- Sr6ZrO8 (Fm-3m, #225), under uniaxial strain of +3% in the [111] direction: HSE computed minimum direct band gap 5.159 eV
- MgAg2SnSe3Te (Cm, #8): HSE computed band gap 0.9 eV
- Sc2InAlN4 (Pm), +2% uniaxial strain along [010]: GGA-PBEsol (remark: without LO-TO splitting) maximum zone-center phonon frequency (no LO-TO splitting) 662 cm-1
- Hf2NbInC (P4/mmm, #123): PBEsol+DMFT maximum PM-phase persistent d-shell moment 0.127 μ_B, largest equal-time local magnetic moment of any d shell 1.711 μ_B, quasiparticle mass enhancement 1.075
- Sc6Li2CdGa3 (Immm, #71): r²SCAN+rVV10 (remark: doubtful: it includes the strain energy of another functional's geometry) heat of formation -0.4 eV atom⁻¹
- MgZn3STe3 (R3m), on the lattice of CdZn3STe3: r²SCAN frequency of the lowest Γ-point optical mode (negative values denote imaginary frequencies) 61.14 cm-1, average electronic part of the relative permittivity 6.632, n∞ (orientational average) 2.575
- CaRhSn3 (I4mm, #107): DFT-LDA heat of formation -0.5 eV atom⁻¹
- BaAgZn2Ga (Imm2, #44): MACE-MPA-0 (machine-learned potential) bulk modulus B0 37 GPa
- MgZn5S4Te2 (Cm, #8): PET-MAD-S 1.6 (machine-learned potential) frequency of the lowest Γ-point optical mode (negative values denote imaginary frequencies) 48.82 cm-1
- Ge5S2SeTe2 (C2/m): HSE (remark: doubtful: it includes the strain energy of another functional's geometry) heat of formation -0.1 eV atom⁻¹
- Ta4CoSi (I422, #97), under uniaxial strain of +0.8% in the [110] direction: r²SCAN frequency of the lowest Γ-point optical mode (negative values denote imaginary frequencies) 92.30 cm-1
- ScNbCo4 (F-43m, #216): vdW-DF-cx V/N 13 Å³/atom
- BaSeI (Immm, #71): GGA-PBEsol heat of formation -1.7 eV atom⁻¹
- Hf2PdSi2 (Immm, #71): BEEF-vdW electronic DOS in a window of about ±0.4 eV centered on the Fermi energy 0.553 states/eV per atom
- C2N2 (Pbca, #61), under an applied pressure of 1 GPa: HSE06+D3 frequency of the lowest Γ-point optical mode (negative values denote imaginary frequencies) 48.38 cm-1
- MgZnTe2 (P-4m2, #115), biaxial ε∥ = +0.5%, (100) plane: GGA-PBEsol V/N 31 Å³/atom
- K (Im-3m, #229), +2% biaxial (001) strain at constant perpendicular cell length: HISS electronic DOS in a window of about ±0.2 eV centered on the Fermi energy 0.683 states/eV per atom, ⟨vF⟩ 9.357 10⁵ m/s
- TaGaAl2 (I4/mmm, #139): PET-OMat-S (machine-learned potential) (remark: without LO-TO splitting) maximum zone-center phonon frequency (no LO-TO splitting) 344 cm-1
- HgIn4Sb4S (R3m): TM heat of formation 0.0 eV atom⁻¹
- Ta2CrIr (P4/mmm, #123): optB88-vdW V/N 16 Å³/atom
- Lu2CrO6 (I-42m, #121), sheared by +1.5% between the [110] and [001] axes: HSE computed minimum direct band gap 3.843 eV
- Mg2ScPd2 (C2/m, #12): HISS+SOC (remark: doubtful: it relaxed to a cell whose proportions differ from the given one's by over 8%) V/N 18 Å³/atom
- YSc2GaN4 (Pmmm, #47): HSE heat of formation -1.4 eV atom⁻¹
- Be2PN3 (Cmc21, #36), under an applied pressure of 2.5 GPa: HISS computed band gap 7.1 eV